{"formula": "germanium–tin neutral-atom pair in isolation", "case": "lowest electronic state found, head-on collision, vs. center-of-mass energy", "xc": "scalar-relativistic r²SCAN", "remark": "not checked against measurements", "distance of closest approach at 1 eV [Å]": 1.892, "distance of closest approach at 3 eV [Å]": 1.795, "distance of closest approach at 10 eV [Å]": 1.606, "distance of closest approach at 30 eV [Å]": 1.379, "distance of closest approach at 100 eV [Å]": 1.116, "distance of closest approach at 300 eV [Å]": 0.890}
{"formula": "tin–antimony neutral-atom pair in isolation", "case": "lowest electronic state found, head-on collision, vs. center-of-mass energy", "xc": "scalar-relativistic Hartree-Fock", "remark": "not checked against measurements", "distance of closest approach at 1000 eV [Å]": 0.735, "distance of closest approach at 3000 eV [Å]": 0.530}
{"formula": "an isolated pair of neutral H and Li atoms", "case": "lowest electronic state found, head-on collision, by centre-of-mass energy", "xc": "scalar-relativistic CCSD(T)", "remark": "not checked against measurements; less sure, as one determinant describes the pair poorly", "distance of closest approach at 30 eV [Å]": 0.3917}
{"formula": "an isolated pair of neutral Y and Rh atoms", "case": "lowest electronic state found, head-on collision, by centre-of-mass energy", "xc": "scalar-relativistic ωB97M-V", "remark": "not checked against measurements", "distance of closest approach at 1 eV [Å]": 1.671, "distance of closest approach at 3 eV [Å]": 1.622, "distance of closest approach at 10 eV [Å]": 1.507, "distance of closest approach at 30 eV [Å]": 1.343, "distance of closest approach at 100 eV [Å]": 1.118, "distance of closest approach at 300 eV [Å]": 0.905}
{"formula": "an isolated pair of neutral Co and Ta atoms", "case": "lowest electronic state found, head-on collision, by centre-of-mass energy", "xc": "scalar-relativistic MP2", "remark": "not checked against measurements; lacks spin-orbit coupling, which matters here", "distance of closest approach at 100 eV [Å]": 1.033}
{"formula": "helium–palladium neutral-atom pair in isolation", "case": "lowest electronic state found, head-on collision, vs. center-of-mass energy", "xc": "scalar-relativistic ωB97M-V", "remark": "not checked against measurements", "distance of closest approach at 1000 eV [Å]": 0.2725, "distance of closest approach at 3000 eV [Å]": 0.1535}
{"formula": "chlorine–yttrium neutral-atom pair in isolation", "case": "lowest electronic state found, head-on collision, vs. center-of-mass energy", "xc": "scalar-relativistic PBE0", "remark": "not checked against measurements", "distance of closest approach at 1 eV [Å]": 1.760, "distance of closest approach at 3 eV [Å]": 1.701, "distance of closest approach at 10 eV [Å]": 1.559, "distance of closest approach at 30 eV [Å]": 1.347, "distance of closest approach at 100 eV [Å]": 1.055, "distance of closest approach at 300 eV [Å]": 0.794}
{"formula": "germanium–krypton neutral-atom pair in isolation", "case": "lowest electronic state found, head-on collision, vs. center-of-mass energy", "xc": "scalar-relativistic Hartree-Fock", "remark": "not checked against measurements", "distance of closest approach at 1 eV [Å]": 2.415, "distance of closest approach at 3 eV [Å]": 2.071, "distance of closest approach at 10 eV [Å]": 1.715, "distance of closest approach at 30 eV [Å]": 1.411, "distance of closest approach at 100 eV [Å]": 1.088, "distance of closest approach at 300 eV [Å]": 0.828}